At the r2SCAN + T-matrix and Boltzmann transport level, a La-for-Al substitution in AlN (direction-averaged, at a neutral defect density of 1e20 cm^-3) (remark: this method missed its lab check) shows a lattice thermal conductivity at 200 K of 134 W/(m K), a lattice thermal conductivity at 400 K of 89.5 W/(m K) and a lattice thermal conductivity at 600 K of 67.5 W/(m K). At the r2SCAN + T-matrix and Boltzmann transport level, a Ni-for-C substitution in 3C-SiC (neutral defects at 1e20 cm⁻³) (remark: this method missed its lab check; may not be converged in the phonon mesh) shows a lattice thermal conductivity at 200 K of 180 W/(m K), a lattice thermal conductivity at 400 K of 120 W/(m K) and a lattice thermal conductivity at 600 K of 92.1 W/(m K). According to HSE06 (partly with r2SCAN force constants) + T-matrix and Boltzmann transport, an In-for-B substitution in cubic BN (neutral defects at 1e20 cm⁻³) (remark: the same calculation in r2SCAN missed its lab check; from a small supercell, whose images affect the defect strongly) has a lattice thermal conductivity at 200 K of 398 W/(m K), a lattice thermal conductivity at 400 K of 301 W/(m K) and a lattice thermal conductivity at 600 K of 266 W/(m K). According to HSE06 (partly with r2SCAN force constants) + T-matrix and Boltzmann transport, a substitutional Zr atom in diamond (C) (neutral defects at 1e20 cm⁻³) (remark: the same calculation in r2SCAN missed its lab check; from a small supercell, whose images affect the defect strongly) has a lattice thermal conductivity at 200 K of 733 W/(m K), a lattice thermal conductivity at 400 K of 414 W/(m K) and a lattice thermal conductivity at 600 K of 376 W/(m K). At the PBEsol (partly with r2SCAN force constants) + T-matrix and Boltzmann transport level, Mo on Ga's site in wurtzite GaN [P63mc] (charge +1, 2 unpaired electrons, no free-carrier scattering, 1e20 defects/cm³, averaged over directions) (remark: the same calculation in r2SCAN missed its lab check on dopants that give free carriers; the defect's scattering is probably a little low; leaves out scattering by the defect's spin or reorientation; from a small supercell, whose images affect the defect strongly) shows a lattice thermal conductivity at 200 K of 191 W/(m K), a lattice thermal conductivity at 400 K of 101 W/(m K) and a lattice thermal conductivity at 600 K of 70.0 W/(m K). At the HSE06 (partly with r2SCAN force constants) + T-matrix and Boltzmann transport level, the oxygen monovacancy (V_O) in corundum-type Ga₂O₃ (direction-averaged, at a neutral defect density of 1e20 cm^-3) (remark: the same calculation in r2SCAN missed its lab check; may not be converged in the phonon mesh; the change in the bonds probably reaches beyond the atoms calculated; a lower structure may have been missed; this charge state may not be the stable one) shows a lattice thermal conductivity at 200 K of 20.0 W/(m K), a lattice thermal conductivity at 400 K of 9.55 W/(m K) and a lattice thermal conductivity at 600 K of 6.48 W/(m K). At the HSE06 (partly with r2SCAN force constants) + T-matrix and Boltzmann transport level, an As interstitial in Si (N_defect = 1e20 cm^-3, charge state +1, free-carrier scattering omitted) (remark: the same calculation in r2SCAN missed its lab check on dopants that give free carriers; from a small supercell, whose images affect the defect strongly) shows a lattice thermal conductivity at 200 K of 89.1 W/(m K), a lattice thermal conductivity at 400 K of 51.1 W/(m K) and a lattice thermal conductivity at 600 K of 37.3 W/(m K). At the HSE06 (partly with r2SCAN force constants) + T-matrix and Boltzmann transport level, As on Ga's site in ZnInGaO4 [R3m] (ordered model, neutral, 1e20 defects/cm³, averaged over directions) (remark: the same calculation in r2SCAN missed its lab check; the real, disordered material conducts heat much less well) shows a lattice thermal conductivity at 200 K of 26.6 W/(m K), a lattice thermal conductivity at 400 K of 13.1 W/(m K) and a lattice thermal conductivity at 600 K of 8.87 W/(m K). At the r2SCAN + T-matrix and Boltzmann transport level, a Mg interstitial in corundum (Al₂O₃) (defect charge +2, conc. 1E20 cm-3, w/o free-carrier scattering, directional avg.) (remark: this method missed its lab check on dopants that give free carriers; the defect's scattering is probably a little low) shows a lattice thermal conductivity at 200 K of 56.9 W/(m K), a lattice thermal conductivity at 400 K of 23.3 W/(m K) and a lattice thermal conductivity at 600 K of 15.6 W/(m K). According to PBEsol (partly with r2SCAN force constants) + T-matrix and Boltzmann transport, a vacancy on P's site in zinc-blende InP [F-43m] (charge +1, no free-carrier scattering, 1e20 defects/cm³) (remark: the same calculation in r2SCAN missed its lab check on dopants that give free carriers; the defect's scattering is probably a little low; a lower structure may have been missed; this charge state may not be the stable one; rough, as an atom is too loosely held to be harmonic) has a lattice thermal conductivity at 200 K of 14.2 W/(m K), a lattice thermal conductivity at 400 K of 9.17 W/(m K) and a lattice thermal conductivity at 600 K of 6.80 W/(m K). At the r2SCAN + T-matrix and Boltzmann transport level, a Pt-for-Si substitution in zinc-blende Ge₀.₅Si₀.₅ (ordered structure, neutral charge state, defect concentration 1×10²⁰ cm⁻³) (remark: this method missed its lab check; may not be converged in the phonon mesh; rough, as its electronic state depends on the k-points; the real, disordered material conducts heat much less well; rough, as an atom is too loosely held to be harmonic) shows a lattice thermal conductivity at 200 K of 18.3 W/(m K), a lattice thermal conductivity at 400 K of 15.7 W/(m K) and a lattice thermal conductivity at 600 K of 13.6 W/(m K). According to r2SCAN + T-matrix and Boltzmann transport, Sb on In's site in bixbyite In2O3 [Ia-3] (S6-symmetric In site, charge +2, no free-carrier scattering, 1e20 defects/cm³) (remark: this method missed its lab check on dopants that give free carriers; the defect's scattering is probably a little low) has a lattice thermal conductivity at 200 K of 21.7 W/(m K), a lattice thermal conductivity at 400 K of 9.35 W/(m K) and a lattice thermal conductivity at 600 K of 6.21 W/(m K).